First-principles data

calcium gallate (CaGa2O4) (Fd-3m)
functional: r2SCAN shifted to the HSE06 gap
E_onset (direct absorption, α = 10/μm): 5.52 eV
absorption coefficient at 589 nm from direct transitions: 0.00 per μm
photovoltaic efficiency limit of a 0.5 μm film from direct optical transitions: 0.0 %

thorium pyrophosphate (ThP2O7) (Pa-3)
functional: r2SCAN
bulk modulus B0: 114 GPa